Calculated properties

With HSE06, we obtain for O3 Si1 Zn1 in P-1, #2 a bulk modulus of 79 GPa. In the lab, O3 Si1 Zn1 (high-pressure P21/c clinopyroxene) shows a bulk modulus of 68 GPa (high-pressure phase, K0 referred to zero pressure). Calculations on monoclinic WP2 (+3% uniaxial deformation along [100]) with SG4 yield a density of states within about 0.2 eV of the Fermi level of 0.308 states/eV per atom, an energy relative to the unstrained cell of 15.68 meV/atom and a uniaxial stress, positive in tension of 11.33 GPa. With rVV10, we obtain for S2 Se1 Sn2 Te1 in P3m1, #156 a formation energy of -0.30 eV per atom. With PET-OMat-S (machine-learned potential), we obtain for Al3 In2 P2 Sb3 in R3m, #160 (external pressure of 1 GPa) (remark: without LO-TO splitting) a highest zone-center phonon frequency of 425 cm⁻¹.